Q: What does r2SCAN give for the (100) surface of La4HfTiNb2O6N6 (P1)?
A: The E_surf is 1.30 J m⁻².

Q: What does r2SCAN+U give for PbCuGe2O6 (Pbca)?
A: The density is 6.72 g/cm³ and the E_hull (compound itself excluded from the hull) is 40 meV atom⁻¹.

Task: estimate the r2SCAN+rVV10, for the best-conducting or the mean polarisation result for LiCu2InS4 (I-4).
Answer: ħω_p of the lowest plasmon (most conductive polarisation or polarisation average) 1.89 eV

Task: estimate the r2SCAN+U result for BaCu2O4 (Fmmm).
Answer: calculated direct band gap 1.48 eV

Q: What does r2SCAN+U give for Ba2Sr4PbFe4O10Br6 (P-4m2)?
A: The modulus of elasticity in shear is 21 GPa and the Young's modulus is 53 GPa.

Task: estimate the phonons at Γ and the response to a field (r2SCAN+rVV10) result for NbSeBr3 (P2/c).
Answer: relative permittivity εr (static, AMSET input) 7.3 and effective polar-mode energy Epo 20 meV

Q: What does r2SCAN+rVV10, for the best-conducting or the mean polarisation give for Ca3YSe3I (Pm-3m)?
A: The ħω_p of the lowest plasmon (most conductive polarisation or polarisation average) is 1.99 eV.

Q: What does r2SCAN+rVV10 give for lead diiodate (P2_1)?
A: The modulus of elasticity in shear is 16 GPa and the Young's modulus is 42 GPa.

Q: What does PBEsol give for La5Pd4S (Immm)?
A: The bulk modulus is 75 GPa.

Task: estimate the r2SCAN+rVV10 result for Cs6Rb2Pd (Fm-3m).
Answer: atomic volume 90.5 Å³ per atom

Q: What does HSE06+D3 give for titanium dichloride oxide (P6_3/mmc)?
A: The net magnetic moment μ is 0.00 μB per atom.

Q: What does phonons at Γ and the response to a field (r2SCAN+rVV10) give for digallium pentatelluride (Pnnm)?
A: The relative permittivity εr (static, AMSET input) is 28.5 and the effective polar-mode energy Epo is 16 meV.